Within rev-vdW-DF2, adsorbed CH3C(CH2)N on Al-terminated NiAl(100) is found to have a shortest C–Al bond length between adsorbate and surface of 2.12 angstrom, a shortest N–Al bond length between adsorbate and surface of 1.94 angstrom, a carbon–hydrogen bond length in the adsorbate of 1.10 angstrom, a longest C-C bond length in the adsorbate of 1.50 angstrom and a carbon–nitrogen bond length in the adsorbate of 1.32 angstrom.